compound	case	theory	remark	Eth (thermochemical, 0 K) [eV]
the gas-phase dissociative electron attachment e⁻ + TaCl4(NMe2) → TaCl3(NMe2) + Cl⁻	-	B2GP-PLYP-D3(BJ)//ωB97X-D3(BJ)	not checked against measurements	0.39
dissociative ionization of gaseous BF2I into BFI + F⁺ + 2 e⁻ by electron impact	-	B2GP-PLYP-D3(BJ)//ωB97X-D3(BJ)	not checked against measurements	24.41
gas-phase DEA channel WF4(OH) + e⁻ → WF4 + OH⁻	-	ωB97M-V//ωB97X-D3(BJ)	not checked against measurements	2.19
gas-phase ion-pair formation e⁻ + PGMEA → CH3OCH2C(CH3)OC(O)CH3⁺ + H⁻ + e⁻	parent molecule: 1-methoxy-2-propyl acetate	ωB97M-V//ωB97X-D3(BJ)	not checked against measurements	9.51
electron-induced heterolytic cleavage WOCl2 → WOCl⁺ + Cl⁻ in the gas phase	-	ωB97M-V//ωB97X-D3(BJ)	not checked against measurements; a ground state's spin is unsure	9.63
gas-phase dissociative ionization e⁻ + Zr(NH2)(NMe2) → Zr(NH2)⁺ + NMe2 + 2 e⁻	-	PBE0-D3(BJ)//ωB97X-D3(BJ)	not checked against measurements; a ground state's spin is unsure	9.72
the gas-phase dissociative ionization e⁻ + SiF2(NH2) → SiF(NH2) + F⁺ + 2 e⁻	-	CCSD(T)//ωB97X-D3(BJ)	not checked against measurements	21.84
EI fragmentation pathway GeS + e⁻ → Ge⁺ + S + 2e⁻ (gas phase)	-	r2SCAN-D4//ωB97X-D3(BJ)	not checked against measurements	13.65
gas-phase DEA channel RhCl(PF3)2 + e⁻ → RhCl(PF3) + PF3⁻	-	ωB97M-V//ωB97X-D3(BJ)	not checked against measurements; a ground state's spin is unsure	2.20
dissociative electron ionisation of an isolated CaS molecule (products: Ca, S⁺, 2 e⁻)	-	CCSD(T)//ωB97X-D3(BJ)	not checked against measurements	13.42
dissociative electron attachment to gas-phase SiHFBrI yielding SiHFI⁻ + Br	-	B2GP-PLYP-D3(BJ)//ωB97X-D3(BJ)	not checked against measurements	1.66
the gas-phase dissociative ionization e⁻ + Si(nBu)Cl2 → SiCl2 + nBu⁺ (rearranged) + 2 e⁻	-	B2GP-PLYP-D3(BJ)//ωB97X-D3(BJ)	not checked against measurements	9.00
dissociative ionization of gaseous SiF2BrI into SiF2Br + I⁺ + 2 e⁻ by electron impact	-	CCSD(T)//ωB97X-D3(BJ)	not checked against measurements	13.48
gas-phase dissociative ionization e⁻ + ZnMePh → ZnPh⁺ + CH3 + 2 e⁻	-	ωB97M-V//ωB97X-D3(BJ)	not checked against measurements	10.28
gas-phase dissociative ionization e⁻ + GaMe(SH) → Ga(SH)⁺ + CH3 + 2 e⁻	-	r2SCAN-D4//ωB97X-D3(BJ)	not checked against measurements	10.01
the gas-phase dissociative ionization e⁻ + SiBr → Si⁺ + Br + 2 e⁻	-	PBE0-D3(BJ)//ωB97X-D3(BJ)	not checked against measurements	12.00